First-principles data

r2SCAN predicts that sodium nitrate [P6_3/m] has a density ρ of 2.18 g/cm3 and a cohesive energy of 3.83 eV per atom. As measured, NaNO3 (R-3c) has a cohesive energy of 1795.4 kJ/mol (enthalpy of atomisation at 298.15 K). As measured, NaNO3 (soda niter, R-3c) has a density of 2.261 g/cm³ (from X-ray cell). r2SCAN gives RhPSe [R3] a ΔH_f of -0.75 eV per atom.